Calculations on an Ag-for-Pd substitution (AgPd) in orthorhombic Mg₅PdZn₂ (Fmmm) (1 in every 4 substituted) with PBEsol (remark: doubtful: the k-mesh, or the interpolation on it, may be too coarse) yield a unit cell dimension a of 9.739 Å, a lattice parameter b of 9.837 Å and a lattice parameter c of 12.49 Å.

Calculations on neutral Ta on the W site (TaW) in orthorhombic ordered Ta₀.₅Nb₀.₅W₀.₅Mo₀.₅ (Cmm2) (pure-element reservoirs, 36-atom supercell) with r2SCAN yield a defect formation enthalpy ΔHf of 0.0 eV.

With HSEsol, we obtain for the (010) surface of HfNb2B4 (Immm) (8.3 Å film) a N(E) within ~0.2 eV of EF of 0.416 states/eV per atom.

With HSE06, we obtain for the (010) face of monoclinic BaAgBiTe₃ (P2₁/m) (d_slab = 6.8 Å) a computed direct band gap of 1.415 eV.

Calculations on a C-for-B substitution (CB) (6-fold site) in hexagonal ZrIr₃B₄ (P6₃/m) (1 in every 16 substituted) with HSE06 yield a substitution energy of 2.7 eV.

Calculations on the (11-20) face of rhombohedral TaNb₂WC₄ (R3m) (d_slab = 6.3 Å) with r2SCAN yield a N(E) within ~0.2 eV of EF of 0.443 states/eV per atom.

With r2SCAN, we obtain for the (10-11) face of rhombohedral Co₂Al₃ (R-3m) (d_slab = 9.4 Å) a total magnetic moment per atom of 0.5 Bohr magnetons per atom.

Calculations on orthorhombic CsMg₂Zn₂As₃ (Pmmm) with r2SCAN+D3(BJ)-ATM yield a computed widest DOS gap near the Fermi level EF of 1.163 eV and a computed energy separation between the highest filled and lowest empty states of 1.163 eV.